crystal	space group	method	remark	mixing energy relative to RbCdIrBr<sub>4</sub>Cl<sub>2</sub> and RbCdIrI<sub>4</sub>Cl<sub>2</sub> in the C2 structure [meV atom⁻¹]
triclinic RbCdIrI<sub>2</sub>Br<sub>2</sub>Cl<sub>2</sub>	#1	LDA	doubtful: it includes the strain energy of another functional's geometry	-5.205